Simulation summary

1. orthorhombic ordered FeS0.25Te0.75 in Pmm2, No. 25: BLYP (remark: doubtful: it relaxed to a cell whose proportions differ from the given one's by over 8%) density of states N(E) averaged over approximately EF ± 0.2 eV 0.759 states/eV per atom, spin polarization near EF 29.62 %, maximum atom-resolved spin moment 2.647 μ_B
2. hexagonal Zr3Co3Ge2Si in P-6, No. 174, on the lattice of Ti3Co3Ge2Si: RPBE density of states N(E) averaged over approximately EF ± 0.2 eV 0.661 states/eV per atom
3. orthorhombic TiWO4 in Cmmm, No. 65: AM05 density of states N(E) averaged over approximately EF ± 0.2 eV 0.619 states/eV per atom
4. rhombohedral ordered GaP0.5As0.5 in R-3m, No. 166: PBE+SOC density of states N(E) averaged over approximately EF ± 0.2 eV 0.447 states/eV per atom, mean magnitude of the group velocity on the Fermi surface 8.171 10⁵ m/s
5. orthorhombic Cu2SiP2 in Pmmm, No. 47, at 5 GPa: DFT (PBEsol) (remark: doubtful) density of states N(E) averaged over approximately EF ± 0.2 eV 0.386 states/eV per atom
6. Sb in Pm-3m, at 1 GPa: DFT (PBE) (remark: doubtful) density of states N(E) averaged over approximately EF ± 0.2 eV 0.488 states/eV per atom
7. tetragonal niobium disulfide (NbS2) in P4_2/mnm, No. 136: DFT (PBE) density of states N(E) averaged over approximately EF ± 0.2 eV 0.525 states/eV per atom
8. cubic Pt3Au in Pm-3m, No. 221: DFT-LDA density of states N(E) averaged over approximately EF ± 0.2 eV 0.986 states/eV per atom, mean magnitude of the group velocity on the Fermi surface 4.228 10⁵ m/s
9. orthorhombic VTaO4 in Cmmm, No. 65, -1.2% uniaxial strain along [001]: DFT (PBE) (remark: doubtful: the average over energy may be far from the value at the Fermi level itself, and can even change the other way) density of states N(E) averaged over approximately EF ± 0.2 eV 0.476 states/eV per atom
10. trigonal PdReTe4 in P-3m1, No. 164: DFT (r2SCAN) density of states N(E) averaged over approximately EF ± 0.2 eV 0.843 states/eV per atom
11. trigonal Cu2ZnSnO4 in P-3m1, No. 164, -1.6% biaxial strain in the (0001) plane: DFT (PBE) (remark: doubtful: the smearing may have much effect on the result) density of states N(E) averaged over approximately EF ± 0.2 eV 0.571 states/eV per atom, maximum atom-resolved spin moment 0.002 μ_B
12. Zr2CN in C2/m: DFT-LDA density of states N(E) averaged over approximately EF ± 0.2 eV 0.265 states/eV per atom